Relaxed structures from a DFT study of interstitial H near the interface of pseudomorphic Si on Si0.75Ge0.25(001)

They can include metastable forms and reference structures, such as a clean host or a free molecule. Learned potentials proposed many of the starting structures, and made any amorphous part.

A periodic cell (Ge30HSi210, charge -1), relaxed in r2SCAN:
241
Lattice="12.287 0 0 0 12.287 0 0 0 32.6992" pbc="T T T"
Si 7.986 0.605 0.688
Si 11.668 1.871 0.693
Si 3.064 3.062 0.712
Si 6.74 4.327 0.69
Ge 10.438 5.527 0.715
Si 1.845 6.748 0.71
Si 5.519 8 0.708
Ge 9.204 9.22 0.715
Ge 0.633 10.405 0.692
Si 4.306 11.674 0.715
Si 6.157 6.165 2.046
Ge 0.008 0.026 2.078
Si 3.688 1.227 2.072
Ge 7.372 2.465 2.073
Si 11.064 3.666 2.095
Si 2.424 4.896 2.053
Si 9.835 7.376 2.11
Si 1.236 8.559 2.1
Si 4.896 9.829 2.078
Si 8.546 11.079 2.078
Si 1.875 0.616 3.448
Si 5.514 1.814 3.442
Si 0.601 4.314 3.438
Ge 4.282 5.548 3.42
Si 7.978 6.773 3.418
Si 3.061 9.221 3.448
Si 6.726 10.45 3.441
Si 9.241 3.058 3.455
Si 11.681 7.968 3.456
Ge 10.396 11.676 3.476
Si 6.135 0.002 4.81
Ge 1.212 2.456 4.838
Ge 4.905 3.659 4.846
Ge 8.6 4.921 4.822
Si 12.28 6.131 4.823
Si 3.636 7.386 4.811
Si 7.351 8.596 4.759
Si 11.065 9.799 4.797
Si 2.48 11.075 4.794
Si 9.801 1.254 4.861
Si 7.952 0.646 6.183
Si 11.631 1.842 6.228
Si 3.049 3.076 6.242
Si 6.758 4.292 6.224
Si 10.465 5.515 6.21
Si 1.827 6.74 6.179
Ge 5.52 7.957 6.165
Ge 9.206 9.167 6.158
Ge 0.615 10.462 6.18
Si 4.291 11.722 6.161
Si 1.203 8.571 7.526
Si 12.272 0.027 7.591
Si 3.678 1.235 7.57
Si 7.36 2.461 7.57
Si 11.045 3.683 7.585
Si 2.438 4.921 7.573
Si 6.124 6.107 7.576
Si 9.791 7.317 7.561
Ge 4.914 9.875 7.552
Ge 8.605 11.077 7.564
Si 1.835 0.633 8.925
Si 5.516 1.869 8.919
Si 9.197 3.059 8.937
Si 0.603 4.305 8.936
Si 4.286 5.493 8.928
Si 7.963 6.71 8.915
Ge 11.638 7.992 8.929
Ge 3.016 9.218 8.93
Si 6.761 10.449 8.943
Si 10.458 11.684 8.964
Ge 6.162 0.025 10.305
Si 9.809 1.224 10.3
Si 1.248 2.473 10.281
Si 4.896 3.675 10.306
Si 8.551 4.888 10.286
Si 12.282 6.137 10.294
Ge 3.676 7.333 10.334
Ge 7.369 8.581 10.309
Si 11.038 9.85 10.338
Si 2.377 11.074 10.285
Si 8.013 0.633 11.711
Ge 11.686 1.814 11.668
Si 3.056 3.079 11.668
Si 6.735 4.293 11.67
Ge 10.4 5.56 11.657
Si 1.787 6.744 11.683
Si 5.535 7.943 11.716
Si 9.209 9.243 11.703
Si 0.599 10.433 11.685
Ge 4.237 11.665 11.657
Si 3.611 1.226 13.027
Si 7.381 2.481 13.037
Si 2.42 4.917 13.02
Si 1.238 8.602 13.033
Ge 11.041 3.694 13.089
Si 6.145 6.113 13.067
Si 9.778 7.405 13.056
Ge 4.915 9.801 13.094
Si 8.597 11.072 13.067
Si 12.282 12.241 13.072
Si 1.83 0.568 14.417
Ge 5.503 1.783 14.368
Si 9.165 3.096 14.443
Si 0.641 4.298 14.423
Si 4.238 5.568 14.361
Si 7.97 6.766 14.432
Ge 11.655 8.018 14.415
Si 10.438 11.661 14.422
Si 3.039 9.187 14.452
Si 6.785 10.451 14.455
Si 4.586 3.611 15.567
Ge 9.788 1.226 15.807
Ge 1.185 2.42 15.802
Si 8.676 4.963 15.796
Ge 0.05 6.138 15.823
Si 3.698 7.367 15.805
Si 7.39 8.607 15.803
Si 11.046 9.863 15.82
Si 2.446 11.039 15.793
Si 6.129 12.259 15.825
H 5.848 4.035 16.472
Si 7.946 0.593 17.191
Si 11.632 1.834 17.212
Si 3.019 3.053 17.19
Si 10.465 5.533 17.194
Si 1.901 6.771 17.196
Si 5.546 7.995 17.15
Si 9.222 9.218 17.174
Si 0.611 10.452 17.166
Si 4.282 11.655 17.159
Si 7.124 4.425 17.438
Si 3.7 1.22 18.519
Si 11.058 3.687 18.546
Si 2.477 4.92 18.538
Si 9.84 7.381 18.529
Si 1.244 8.612 18.527
Si 4.92 9.827 18.519
Si 8.602 11.05 18.536
Si 0.003 12.284 18.536
Si 7.424 2.424 18.588
Si 6.172 6.211 18.582
Si 1.854 0.618 19.877
Si 5.533 1.846 19.886
Si 9.249 3.062 19.925
Si 0.629 4.302 19.884
Si 4.316 5.529 19.888
Si 8.017 6.791 19.914
Si 11.687 7.992 19.877
Si 3.083 9.22 19.881
Si 6.76 10.442 19.883
Si 10.45 11.668 19.888
Si 6.158 0.002 21.234
Si 1.244 2.459 21.233
Si 4.931 3.689 21.241
Si 8.611 4.922 21.244
Si 0.011 6.147 21.233
Si 3.696 7.376 21.233
Si 11.069 9.831 21.238
Si 2.472 11.064 21.233
Si 9.862 1.217 21.265
Si 7.389 8.624 21.267
Si 8.001 0.613 22.593
Si 11.701 1.839 22.603
Si 3.083 3.076 22.585
Si 6.773 4.304 22.595
Si 10.456 5.533 22.591
Si 1.854 6.761 22.585
Si 5.538 7.991 22.593
Si 9.234 9.229 22.607
Si 0.627 10.449 22.586
Si 4.313 11.678 22.586
Si 3.698 1.232 23.938
Si 7.386 2.457 23.938
Si 11.072 3.687 23.94
Si 2.466 4.918 23.936
Si 6.152 6.145 23.941
Si 9.841 7.373 23.941
Si 1.239 8.604 23.937
Si 4.923 9.834 23.937
Si 8.617 11.066 23.95
Si 0.02 12.286 23.948
Si 1.86 0.617 25.295
Si 5.54 1.843 25.287
Si 9.227 3.072 25.288
Si 0.626 4.304 25.291
Si 4.308 5.531 25.288
Si 7.997 6.757 25.288
Si 11.683 7.99 25.29
Si 3.08 9.22 25.289
Si 6.767 10.444 25.289
Si 10.459 11.681 25.298
Si 6.15 -0.001 26.641
Si 9.839 1.235 26.649
Si 1.238 2.462 26.642
Si 4.922 3.686 26.637
Si 8.606 4.912 26.64
Si 0.007 6.146 26.642
Si 3.692 7.374 26.636
Si 7.381 8.6 26.64
Si 11.067 9.833 26.643
Si 2.468 11.061 26.644
Si 7.99 0.616 27.992
Si 11.682 1.851 27.997
Si 3.081 3.076 27.991
Si 6.761 4.298 27.991
Si 10.447 5.528 27.99
Si 1.851 6.763 27.989
Si 5.536 7.985 27.985
Si 9.221 9.218 27.992
Si 0.623 10.448 27.991
Si 4.307 11.674 27.995
Si 0.008 0.003 29.34
Si 3.69 1.232 29.345
Si 7.37 2.454 29.343
Si 2.463 4.92 29.34
Si 6.139 6.14 29.338
Si 9.828 7.369 29.336
Si 1.236 8.605 29.341
Si 4.922 9.825 29.335
Si 8.604 11.061 29.342
Si 11.062 3.69 29.35
Si 1.848 0.617 30.696
Si 5.528 1.845 30.703
Si 9.212 3.069 30.693
Si 0.625 4.307 30.694
Si 4.298 5.532 30.7
Si 7.979 6.759 30.684
Si 11.674 7.983 30.679
Si 3.084 9.212 30.691
Si 6.757 10.445 30.689
Si 10.45 11.681 30.686
Si 9.832 1.229 32.05
Si 1.23 2.461 32.046
Si 8.573 4.911 32.029
Si 0.019 6.155 32.037
Si 7.343 8.594 32.033
Si 11.055 9.826 32.012
Si 2.495 11.062 32.031
Si 6.142 12.283 32.049
Si 4.901 3.687 32.054
Si 3.683 7.372 32.058

A periodic cell (Ge30HSi210, charge -1), relaxed in r2SCAN:
241
Lattice="12.287 0 0 0 12.287 0 0 0 32.6992" pbc="T T T"
Si 7.986 0.605 0.688
Si 11.669 1.873 0.693
Si 3.065 3.062 0.712
Si 6.74 4.328 0.691
Ge 10.439 5.528 0.715
Si 1.845 6.748 0.711
Si 5.519 8 0.709
Ge 9.204 9.22 0.715
Ge 0.633 10.406 0.693
Si 4.306 11.674 0.715
Si 6.159 6.166 2.048
Ge 0.01 0.029 2.079
Si 3.69 1.229 2.071
Ge 7.375 2.468 2.073
Si 11.069 3.671 2.095
Si 2.428 4.898 2.053
Si 9.837 7.379 2.112
Si 1.238 8.561 2.101
Si 4.897 9.831 2.078
Si 8.547 11.082 2.078
Si 1.877 0.621 3.447
Si 5.516 1.821 3.44
Si 0.606 4.32 3.44
Ge 4.284 5.554 3.421
Si 7.98 6.779 3.419
Si 3.064 9.226 3.449
Si 6.726 10.456 3.439
Si 9.246 3.067 3.453
Si 11.682 7.973 3.458
Ge 10.398 11.681 3.476
Si 6.14 0.012 4.809
Ge 1.218 2.462 4.838
Ge 4.91 3.666 4.848
Ge 8.607 4.929 4.822
Si -0.001 6.139 4.826
Si 3.64 7.393 4.815
Si 7.354 8.604 4.757
Si 11.068 9.806 4.796
Si 2.483 11.083 4.795
Si 9.809 1.265 4.857
Si 7.959 0.663 6.176
Si 11.637 1.851 6.229
Si 3.054 3.085 6.245
Si 6.764 4.302 6.224
Si 10.472 5.524 6.21
Si 1.832 6.753 6.187
Ge 5.525 7.967 6.167
Ge 9.208 9.179 6.157
Ge 0.618 10.473 6.181
Si 4.295 11.734 6.161
Si 1.212 8.589 7.531
Ge 4.921 9.89 7.546
Si 12.281 0.038 7.596
Si 3.685 1.246 7.572
Si 7.366 2.474 7.571
Si 11.053 3.692 7.588
Si 2.444 4.93 7.574
Si 6.131 6.118 7.575
Si 9.795 7.33 7.558
Ge 8.616 11.1 7.556
Si 1.845 0.645 8.932
Si 5.523 1.884 8.922
Si 9.204 3.071 8.938
Si 0.61 4.315 8.94
Si 4.293 5.508 8.924
Si 7.971 6.723 8.913
Ge 11.638 8.009 8.923
Ge 3.027 9.243 8.934
Si 6.772 10.479 8.925
Si 10.465 11.697 8.964
Ge 6.171 0.042 10.309
Si 9.816 1.236 10.3
Si 1.258 2.485 10.29
Si 4.905 3.693 10.311
Si 8.557 4.898 10.287
Si 12.281 6.154 10.284
Ge 3.685 7.351 10.332
Ge 7.383 8.613 10.281
Si 11.044 9.864 10.338
Si 2.396 11.098 10.309
Si 8.021 0.641 11.715
Ge 11.694 1.822 11.67
Si 3.071 3.092 11.679
Si 6.743 4.297 11.677
Ge 10.408 5.567 11.656
Si 1.788 6.769 11.673
Si 5.551 7.987 11.688
Si 9.216 9.25 11.698
Si 0.604 10.449 11.689
Ge 4.259 11.703 11.688
Si 7.393 2.485 13.048
Si 2.401 4.94 12.995
Si 6.183 6.171 13.012
Si 1.242 8.616 13.034
Si 3.636 1.266 13.067
Ge 11.057 3.7 13.093
Si 9.779 7.41 13.055
Ge 4.921 9.816 13.095
Si 8.608 11.073 13.069
Si 0.004 12.257 13.078
Si 4.181 5.875 14.158
Si 1.835 0.595 14.424
Ge 5.555 1.763 14.425
Si 9.184 3.092 14.449
Si 0.65 4.307 14.433
Si 7.981 6.751 14.44
Ge 11.654 8.025 14.412
Si 10.45 11.659 14.427
Si 3.033 9.234 14.451
Si 6.803 10.426 14.455
H 4.591 4.614 15.137
Ge 9.815 1.223 15.815
Ge 1.244 2.448 15.813
Si 8.598 4.919 15.805
Ge 0.014 6.135 15.825
Si 3.666 7.437 15.811
Si 7.389 8.581 15.805
Si 11.047 9.859 15.823
Si 2.443 11.069 15.807
Si 6.157 12.216 15.834
Si 5.038 3.383 16.081
Si 7.962 0.584 17.203
Si 11.675 1.834 17.208
Si 6.832 4.283 17.244
Si 10.425 5.505 17.187
Si 1.882 6.749 17.195
Si 5.54 7.976 17.156
Si 9.22 9.2 17.17
Si 0.612 10.446 17.17
Si 4.294 11.643 17.17
Si 3.074 3.014 17.264
Si 11.06 3.674 18.547
Si 2.478 4.905 18.545
Si 6.144 6.141 18.531
Si 9.833 7.36 18.526
Si 1.238 8.596 18.525
Si 4.915 9.805 18.521
Si 8.602 11.033 18.54
Si 0.004 12.272 18.542
Si 3.691 1.17 18.568
Si 7.402 2.426 18.569
Si 1.842 0.578 19.911
Si 5.539 1.82 19.897
Si 9.24 3.041 19.918
Si 0.625 4.287 19.886
Si 4.316 5.516 19.894
Si 7.993 6.748 19.883
Si 11.681 7.97 19.877
Si 3.077 9.198 19.883
Si 6.755 10.424 19.883
Si 10.449 11.65 19.89
Si 1.237 2.44 21.24
Si 4.925 3.667 21.244
Si 8.607 4.901 21.236
Si 0.008 6.13 21.235
Si 3.691 7.358 21.239
Si 7.374 8.585 21.24
Si 11.065 9.807 21.236
Si 6.152 12.266 21.245
Si 9.849 1.199 21.258
Si 2.462 11.027 21.256
Si 7.995 0.593 22.595
Si 11.688 1.823 22.599
Si 3.078 3.058 22.59
Si 6.766 4.285 22.59
Si 10.45 5.516 22.585
Si 1.848 6.744 22.59
Si 5.533 7.972 22.591
Si 9.22 9.198 22.588
Si 0.617 10.419 22.596
Si 4.307 11.655 22.595
Si 3.691 1.214 23.939
Si 7.38 2.44 23.939
Si 11.063 3.672 23.94
Si 2.461 4.901 23.939
Si 6.148 6.128 23.94
Si 9.834 7.357 23.941
Si 1.23 8.581 23.947
Si 4.921 9.814 23.942
Si 8.609 11.04 23.945
Si 0.011 12.268 23.946
Si 1.851 0.602 25.294
Si 5.535 1.83 25.288
Si 9.221 3.059 25.291
Si 0.618 4.29 25.291
Si 4.304 5.516 25.288
Si 7.991 6.744 25.291
Si 11.674 7.972 25.297
Si 3.076 9.203 25.291
Si 6.763 10.43 25.293
Si 10.451 11.661 25.296
Si 9.835 1.218 26.645
Si 1.233 2.448 26.642
Si 4.918 3.673 26.639
Si 8.602 4.899 26.642
Si 0.001 6.13 26.646
Si 3.689 7.36 26.639
Si 7.378 8.587 26.642
Si 11.063 9.818 26.645
Si 2.464 11.048 26.643
Si 6.146 12.275 26.641
Si 7.987 0.606 27.991
Si 11.677 1.838 27.994
Si 3.076 3.066 27.991
Si 6.756 4.289 27.992
Si 10.443 5.515 27.992
Si 1.847 6.752 27.99
Si 5.532 7.975 27.987
Si 9.218 9.208 27.993
Si 0.62 10.437 27.991
Si 4.303 11.666 27.995
Si 3.688 1.225 29.344
Si 7.368 2.447 29.344
Si 2.461 4.91 29.34
Si 6.137 6.132 29.34
Si 9.826 7.361 29.339
Si 1.234 8.596 29.341
Si 4.92 9.818 29.335
Si 8.602 11.054 29.344
Si 0.006 12.282 29.341
Si 11.059 3.68 29.351
Si 1.846 0.612 30.695
Si 5.526 1.841 30.702
Si 9.209 3.064 30.695
Si 0.622 4.301 30.693
Si 4.296 5.527 30.7
Si 7.976 6.755 30.686
Si 11.672 7.978 30.68
Si 3.082 9.207 30.691
Si 6.755 10.441 30.69
Si 10.448 11.677 30.688
Si 1.231 2.458 32.046
Si 8.574 4.909 32.03
Si 0.02 6.151 32.036
Si 7.343 8.591 32.034
Si 11.055 9.822 32.012
Si 2.494 11.059 32.032
Si 6.142 12.281 32.049
Si 9.832 1.226 32.05
Si 4.902 3.684 32.055
Si 3.683 7.369 32.059

A periodic cell (Ge30HSi210, net moment 1 μB), relaxed in r2SCAN:
241
Lattice="12.287 0 0 0 12.287 0 0 0 32.6992" pbc="T T T"
Si 7.987 0.604 0.689
Si 11.669 1.87 0.693
Si 3.065 3.061 0.712
Si 6.741 4.326 0.691
Ge 10.438 5.526 0.715
Si 1.846 6.747 0.711
Si 5.519 7.999 0.708
Ge 9.205 9.219 0.715
Ge 0.633 10.406 0.692
Si 4.307 11.673 0.716
Si 6.158 6.164 2.046
Ge 0.009 0.025 2.078
Si 3.689 1.226 2.072
Ge 7.373 2.465 2.073
Si 11.066 3.665 2.095
Si 2.426 4.895 2.053
Si 9.836 7.376 2.11
Si 1.238 8.559 2.099
Si 4.898 9.829 2.078
Si 8.548 11.079 2.078
Si 1.876 0.615 3.448
Si 5.515 1.814 3.442
Si 0.603 4.312 3.438
Ge 4.284 5.547 3.42
Si 7.979 6.772 3.418
Si 3.063 9.22 3.447
Si 6.727 10.449 3.441
Si 9.242 3.057 3.455
Si 11.682 7.967 3.455
Ge 10.398 11.675 3.476
Si 6.137 0.002 4.81
Ge 1.214 2.455 4.838
Ge 4.907 3.659 4.846
Ge 8.603 4.921 4.822
Si 12.282 6.13 4.823
Si 3.638 7.385 4.811
Si 7.354 8.595 4.759
Si 11.067 9.798 4.797
Si 2.482 11.074 4.795
Si 9.803 1.253 4.861
Si 7.953 0.645 6.183
Si 11.632 1.841 6.227
Si 3.051 3.075 6.243
Si 6.761 4.29 6.223
Si 10.468 5.514 6.209
Si 1.829 6.739 6.179
Ge 5.522 7.956 6.165
Ge 9.208 9.167 6.158
Ge 0.616 10.461 6.181
Si 4.293 11.72 6.161
Si 1.205 8.57 7.525
Ge 4.917 9.873 7.55
Si 12.274 0.025 7.59
Si 3.679 1.234 7.569
Si 7.361 2.46 7.57
Si 11.047 3.682 7.585
Si 2.44 4.92 7.572
Si 6.126 6.107 7.575
Si 9.795 7.316 7.56
Ge 8.607 11.076 7.564
Si 1.837 0.631 8.925
Si 5.517 1.867 8.919
Si 9.2 3.058 8.937
Si 0.604 4.304 8.936
Si 4.289 5.493 8.927
Si 7.966 6.71 8.914
Ge 11.64 7.991 8.929
Ge 3.019 9.216 8.928
Si 6.763 10.448 8.942
Si 10.46 11.682 8.963
Ge 6.162 0.023 10.306
Si 9.81 1.223 10.299
Si 1.248 2.471 10.282
Si 4.897 3.674 10.307
Si 8.553 4.888 10.284
Si 12.283 6.136 10.295
Ge 3.679 7.332 10.335
Ge 7.371 8.58 10.308
Si 11.04 9.849 10.338
Si 2.379 11.071 10.285
Si 8.013 0.632 11.71
Ge 11.686 1.813 11.667
Si 3.056 3.078 11.668
Si 6.735 4.293 11.668
Ge 10.401 5.559 11.655
Si 1.789 6.744 11.683
Si 5.537 7.942 11.715
Si 9.211 9.242 11.701
Si 0.6 10.433 11.685
Ge 4.238 11.66 11.656
Si 3.61 1.22 13.022
Si 7.379 2.481 13.037
Si 2.42 4.917 13.018
Si 1.239 8.601 13.033
Ge 11.041 3.693 13.087
Si 6.146 6.112 13.067
Si 9.78 7.404 13.055
Ge 4.916 9.799 13.093
Si 8.598 11.071 13.066
Si 12.282 12.242 13.071
Si 1.828 0.568 14.416
Ge 5.5 1.782 14.366
Si 9.165 3.095 14.445
Si 0.638 4.298 14.423
Si 4.239 5.564 14.362
Si 7.97 6.767 14.434
Ge 11.657 8.018 14.415
Si 10.439 11.659 14.422
Si 3.041 9.186 14.453
Si 6.785 10.452 14.454
Si 4.589 3.608 15.572
Ge 9.788 1.224 15.806
Ge 1.182 2.42 15.802
Si 8.678 4.963 15.796
Ge 0.05 6.14 15.824
Si 3.699 7.365 15.805
Si 7.389 8.608 15.802
Si 11.046 9.862 15.82
Si 2.446 11.038 15.794
Si 6.127 12.26 15.824
H 5.848 4.033 16.473
Si 5.546 7.994 17.149
Si 7.944 0.596 17.19
Si 11.63 1.833 17.209
Si 3.017 3.052 17.191
Si 10.47 5.534 17.193
Si 1.899 6.772 17.196
Si 9.221 9.219 17.172
Si 0.61 10.452 17.166
Si 4.282 11.655 17.159
Si 7.123 4.429 17.436
Si 3.699 1.22 18.519
Si 11.059 3.687 18.546
Si 2.475 4.92 18.537
Si 9.842 7.383 18.53
Si 1.242 8.614 18.526
Si 4.919 9.826 18.52
Si 8.599 11.052 18.535
Si 0.001 12.284 18.535
Si 7.422 2.427 18.59
Si 6.172 6.213 18.585
Si 1.852 0.619 19.877
Si 5.531 1.849 19.886
Si 9.248 3.061 19.927
Si 0.627 4.303 19.885
Si 4.316 5.529 19.889
Si 8.017 6.795 19.918
Si 11.687 7.992 19.879
Si 3.081 9.221 19.881
Si 6.758 10.443 19.884
Si 10.448 11.669 19.887
Si 6.154 0.004 21.234
Si 1.242 2.459 21.234
Si 4.928 3.69 21.242
Si 8.61 4.922 21.244
Si 0.01 6.148 21.233
Si 3.695 7.377 21.233
Si 11.067 9.831 21.238
Si 2.47 11.065 21.233
Si 9.86 1.216 21.264
Si 7.389 8.627 21.265
Si 7.998 0.614 22.592
Si 11.698 1.84 22.602
Si 3.081 3.077 22.587
Si 6.771 4.305 22.594
Si 10.456 5.534 22.591
Si 1.852 6.762 22.585
Si 5.537 7.992 22.591
Si 9.232 9.231 22.606
Si 0.625 10.45 22.585
Si 4.311 11.679 22.586
Si 0.018 0 23.949
Si 3.696 1.233 23.939
Si 7.383 2.458 23.939
Si 11.07 3.689 23.941
Si 2.464 4.919 23.937
Si 6.15 6.147 23.941
Si 9.839 7.375 23.942
Si 1.237 8.606 23.937
Si 4.922 9.835 23.938
Si 8.614 11.068 23.952
Si 1.857 0.618 25.296
Si 5.538 1.845 25.288
Si 9.225 3.073 25.29
Si 0.623 4.306 25.291
Si 4.306 5.532 25.288
Si 7.995 6.759 25.29
Si 11.681 7.991 25.291
Si 3.078 9.221 25.288
Si 6.765 10.445 25.291
Si 10.457 11.682 25.299
Si 6.148 0.001 26.641
Si 9.838 1.236 26.649
Si 1.236 2.463 26.643
Si 4.92 3.687 26.638
Si 8.605 4.913 26.641
Si 0.005 6.147 26.643
Si 3.69 7.376 26.636
Si 7.379 8.601 26.64
Si 11.065 9.834 26.643
Si 2.467 11.062 26.643
Si 7.989 0.616 27.992
Si 11.681 1.851 27.997
Si 3.08 3.076 27.991
Si 6.759 4.299 27.991
Si 10.446 5.528 27.991
Si 1.85 6.763 27.99
Si 5.534 7.985 27.985
Si 9.22 9.219 27.992
Si 0.622 10.448 27.991
Si 4.306 11.675 27.995
Si 0.008 0.004 29.341
Si 3.689 1.233 29.345
Si 7.369 2.455 29.344
Si 2.463 4.92 29.34
Si 6.138 6.141 29.338
Si 9.827 7.37 29.337
Si 1.235 8.606 29.341
Si 4.921 9.826 29.335
Si 8.603 11.062 29.343
Si 11.062 3.691 29.351
Si 1.847 0.617 30.696
Si 5.527 1.845 30.703
Si 9.211 3.069 30.693
Si 0.624 4.307 30.694
Si 4.298 5.532 30.699
Si 7.978 6.759 30.684
Si 11.673 7.983 30.68
Si 3.084 9.212 30.691
Si 6.756 10.445 30.69
Si 10.45 11.681 30.687
Si 9.832 1.229 32.05
Si 1.231 2.461 32.046
Si 8.573 4.912 32.029
Si 0.019 6.155 32.037
Si 7.343 8.594 32.033
Si 11.055 9.826 32.012
Si 2.495 11.063 32.032
Si 6.142 12.284 32.049
Si 4.902 3.688 32.055
Si 3.684 7.372 32.058
